Computed values

crystal & space group & system & functional & result \\
\hline
La$_{5}$PbTe$_{4}$ & I4/m & - & r2SCAN+rVV10 & calculated VBM–CBM gap 0.00 eV \\
B$_{3}$TaV & Cmcm & dilute Tl impurity & DFT-r2SCAN & enthalpy of solution of Tl substituting for V 5.52 eV; solution energy of Tl on the V site at saturation 5.52 eV; misfit volume of substitutional thallium on the vanadium sublattice 9.2 Å3 \\
AgCu$_{2}$PS$_{4}$ & Pmn2$_{1}$ & - & DFT-HSE06 & p-type Fermi surface complexity factor calculated with the HSE06 hybrid functional 1.0; minimum effective mass of holes over all directions at the HSE06 level 0.57 m_e; largest eigenvalue of the HSE06 hole effective mass tensor 1.30 m_e; HSE06 minimum direct VB1–VB2 splitting near the VBM 0.04 eV; assured valence-band Fermi surface complexity factor N$_{v}$*K* from HSE06 1.0; assured hole DOS mass m$_{dh}$ calculated with the HSE06 hybrid functional 0.74 m_e \\
Mn$_{7}$Os$_{3}$ & P2$_{1}$ & - & DFT-r2SCAN & shear modulus μ 80 GPa; Young's modulus 203 GPa \\